First-principles data

We ran r2SCAN on LuAlO3 [P63/mmc] and found that its ab-plane hole mass is 1.6 m₀ and its effective mass of holes in the c direction is 1.0 m₀. We ran r2SCAN on CdO6PbTe [P-31c, #163] and found that its ab-plane hole mass is 6.1 m₀ and its effective mass of holes in the c direction is 3.1 m₀. We ran r2SCAN on Ba2CeO6Th [P2_1/c, #14] and found that its m*h,b is 1.3 m₀, its hole effective mass mh* at 7° from [100] is 1.6 m₀ and its valence-band hole effective mass at an angle of 7° to the reciprocal axis c* is 2.5 m₀. We ran r2SCAN on AgSe2Y [Cm, #8] and found that its effective mass of holes in the c direction is 0.29 m₀, its m*h,b is 0.39 m₀ and its mh* (⊥ bc plane) is 9.6 m₀. When C7H4Cl2N4 [P2_1/c, #14] is calculated with r2SCAN+rVV10, the effective hole mass parallel to a is 1.8 m₀. When CuKMnS2 [Cmme, #67] is calculated with r2SCAN, the effective mass of holes in the c direction is 1.3 m₀, the effective hole mass parallel to a is 1.5 m₀ and the m*h,b is 2.9 m₀. When AsCl2Hg2 [C2/m, #12] is calculated with r2SCAN+rVV10, the hole effective mass mh* at 7° from [100] is 0.67 m₀, the m*h,b is 1.2 m₀ and the valence-band hole effective mass at an angle of 7° to the reciprocal axis c* is 4.8 m₀. When CsInP2Se7 [C2, #5] is calculated with r2SCAN+rVV10, the m*h,b is 0.60 m₀, the hole effective mass at 18° from the a* axis is 1.1 m₀ and the hole mass 18° off the c-axis is 11 m₀. We ran r2SCAN+rVV10 on BrCl2RbSn [P2_1/m, #11] and found that its effective hole mass parallel to a is 0.35 m₀ and its m*h,b is 7.9 m₀. We ran r2SCAN+U on BaBiLaNiO6 [P1, #1] and found that its hole mass mh at 5° off the b-axis is 0.77 m₀ and its hole effective mass mh* at 5° from [100] is 0.80 m₀. We ran r2SCAN+rVV10 on CdK2SSe [P2_1/m, #11] and found that its m*h,b is 0.80 m₀, its effective hole mass 2° away from the [101] direction is 10 m₀ and its effective hole mass 12° away from the [10−1] direction is 36 m₀. When Br4K2Pt [P4/mmm, #123] is calculated with r2SCAN+rVV10, the ab-plane hole mass is 8.3 m₀ and the effective mass of holes in the c direction is 1.9 m₀. We ran r2SCAN on Cs3RbHg2Sn2 [Pm] and found that its effective hole mass 11° away from the [10−1] direction is 0.82 m₀, its m*h,b is 2.5 m₀ and its effective hole mass 8° away from the [101] direction is 2.6 m₀. We ran r2SCAN+rVV10 on Cl6CsInTh [P-31c, #163] and found that its ab-plane hole mass is 12 m₀. We ran r2SCAN+rVV10 on AgCuGaInTe4 [I-4, #82] and found that its ab-plane hole mass is 0.49 m₀ and its effective mass of holes in the c direction is 0.42 m₀. We ran r2SCAN on CaCO3 [P21] and found that its effective hole mass 6° away from the [10−1] direction is 2.2 m₀, its m*h,b is 3.5 m₀ and its effective hole mass 21° away from the [101] direction is 23 m₀. When HfLa2O5 [Pnma, #62] is calculated with r2SCAN, the effective mass of holes in the c direction is 2.3 m₀, the effective hole mass parallel to a is 6.9 m₀ and the m*h,b is 11 m₀. We ran r2SCAN on CuO6Sr2W [I4/m, #87] and found that its ab-plane hole mass is 7.0 m₀ and its effective mass of holes in the c direction is 0.72 m₀. We ran r2SCAN on K3O6Sr2Ta [C2/m, #12] and found that its effective hole mass parallel to a is 3.2 m₀, its m*h,b is 3.9 m₀ and its effective hole mass along the ab-plane normal is 16 m₀. When La6Ge3S14 [P3] is calculated with r2SCAN, the ab-plane hole mass is 4.4 m₀ and the effective mass of holes in the c direction is 1.3 m₀. We ran r2SCAN+rVV10 on C14H12N2NiO4 [P21/c] and found that its effective hole mass parallel to a is 1.5 m₀. We ran r2SCAN+rVV10 on C6H2Cl3I [P2_1/c, #14] and found that its mh* (⊥ bc plane) is 1.3 m₀ and its effective mass of holes in the c direction is 4.6 m₀. When Ca2MgO3 [P-3m1, #164] is calculated with r2SCAN, the ab-plane hole mass is 2.0 m₀ and the effective mass of holes in the c direction is 1.0 m₀. We ran r2SCAN on Pm3Sm5N8 [R-3m] and found that its ab-plane hole mass is 0.44 m₀ and its effective mass of holes in the c direction is 0.45 m₀. When LaPO4 [P6222] is calculated with r2SCAN, the ab-plane hole mass is 5.3 m₀ and the effective mass of holes in the c direction is 5.2 m₀. We ran r2SCAN+rVV10 on C13H16N2O9 [P21] and found that its m*h,b is 18 m₀. When CmSeBr [P2_1/c, #14] is calculated with r2SCAN+rVV10, the effective mass of holes in the c direction is 0.30 m₀ and the m*h,b is 7.3 m₀. When Cl5K2NORu [Pnma, #62] is calculated with r2SCAN, the m*h,b is 5.2 m₀ and the effective hole mass parallel to a is 32 m₀. When GeSe [R3m, #160] is calculated with r2SCAN, the ab-plane hole mass is 0.24 m₀ and the effective mass of holes in the c direction is 0.56 m₀. When AtCl6Cs [R-3m, #166] is calculated with r2SCAN+rVV10, the ab-plane hole mass is 1.4 m₀ and the effective mass of holes in the c direction is 4.9 m₀. When CuFeAu2O6 [C2/c] is calculated with r2SCAN+U, the hole effective mass at 10° from the a* axis is 2.1 m₀, the m*h,b is 2.3 m₀ and the hole mass 10° off the c-axis is 3.1 m₀. We ran r2SCAN on F8Li2SrTh [I-4, #82] and found that its ab-plane hole mass is 14 m₀ and its effective mass of holes in the c direction is 20 m₀.